formula & symmetry & case & method & remark & result \\
\hline
MeCpH(ads) → MeCp(ads) + H(ads) on Ir(100) & - & MeCpH: 1-methylcyclopentadiene & harmonic transition-state theory on r2SCAN+rVV10//rev-vdW-DF2 & the same calculation in rev-vdW-DF2 missed its lab check on barriers & decadic logarithm of the forward rate coefficient in s⁻¹ at 200 °C 11.7; decadic logarithm of the forward rate coefficient in s⁻¹ at 300 °C 12.1; decadic logarithm of the forward rate coefficient in s⁻¹ at 400 °C 12.3; log10 of the backward rate constant in site⁻¹ s⁻¹ at 300 °C and unit coverages 2.9; log10 of the reaction probability per incident gas molecule at 300 °C 0.0 \\
GaF$_3$ (01-12) facet at its site of sixfold coordination & - & reaction Ga(C2H5)2* + F* → Ga vacancy + GaF(C2H5)2(g) at a top Ga atom (originally bonded to 6 F), surface unit cell of 2.01 nm² & RPBE//r2SCAN+rVV10 & not checked against measurements; a state may be metastable & energy to desorb the etch product 1.37 eV \\
single Ga adatom on clean TiN(100) & - & - & RPBE & the same calculation in r2SCAN+rVV10 missed its lab check on metal adatoms; the program warned about an electronic state & E$_{ad}$, free-atom reference (negative for exothermic adsorption) -1.529 eV \\
Se substituting for Cu at the Σ5 (210)[001] symmetric tilt grain boundary in fcc Cu & - & one Se atom per 0.14 nm² of boundary, pulled along its normal at 0 K with the lateral lattice held, 30-site bicrystal 3.6 Å across at its narrowest with boundaries 12 Å apart, strain counted from the clean bicrystal's length, tension positive & GGA-PBEsol & - & normal stress σ$_n$ (ε = 0%) -6.8 GPa; normal stress σ$_n$ (ε = 3%) -1.1 GPa; normal stress σ$_n$ (ε = 6%) 3.3 GPa; normal stress σ$_n$ (ε = 9%) 7.4 GPa; normal stress σ$_n$ (ε = 10.5%) 8.9 GPa \\
otherwise uncovered Si$_{0.5}$Ge$_{0.5}$(001)-2×1, commensurate with the silicon lattice at −2.0% strain & - & reaction SiH2CH3* → SiH2* + CH3* (decomposition of an adsorbed fragment; the group's CH3 moves to a surface Si atom that is two bonds from its site, and its Si atom bonds to a surface Ge atom that is two bonds from its site) at the two atoms of one dimer (Si-SiH2CH3 and Si-H), surface cell area 2.36 nm² & transition-state theory on rev-vdW-DF2//r2SCAN+rVV10 & r2SCAN+rVV10 missed its lab check on barriers; a lower path may exist; a state with two lone dangling bonds may have a lower, spin-polarized form; may be too high, as neighbouring dimers tilt alike at a saddle; one random arrangement of the alloy; the reference surface relaxed to a lower form & base-10 logarithm of the barrier-crossing rate constant in s⁻¹ at 400 °C 3.1; base-10 logarithm of the barrier-crossing rate constant in s⁻¹ at 600 °C 5.1; base-10 logarithm of the barrier-crossing rate constant in s⁻¹ at 800 °C 6.4; base-10 logarithm of the barrier-crossing rate constant in s⁻¹ at 1000 °C 7.3 \\
1L MgCl$_2$ on 1L HfS$_2$ with parallel alignment and AbC-AbC stacking order & - & stacking notation starts at the bottom, capitals mark anions, common in-plane lattice imposed on the layers & rev-vdW-DF2 & not checked against measurements & absolute VBM position (referenced to the vacuum above) -6.432 eV; CBM energy referenced to the top-surface vacuum level -5.234 eV \\
Co & Fm-3m & solute Sn on the (111) surface, unreconstructed, with the B step (close-packed, with a triangular microfacet), on the vicinal (332) surface with terraces 11.3 Å wide, one Sn per 7.3 Å of step, with Sn in place of a top-layer Co atom at the step's foot & r2SCAN+rVV10 on rescaled PBEsol geometries & - & Sn site moment, m(Sn) 0.1 μ_B \\
amorphous In-Ga-O with In:Ga = 2:1 & - & In atom (bonded to 6 O; 3.50 Å from the defect) at an O vacancy holding two H (charge 0; as two H on metals; the missing O was bonded to 1 In and 2 Ga; nearest metals Ga at 2.0 Å, Ga at 2.1 Å, In at 2.4 Å, In at 2.9 Å and Ga at 3.6 Å) & LAK on r2SCAN geometries & such values missed their lab check, which had only other elements; a learned potential made the glass & C_Q(¹¹⁵In) -226 MHz \\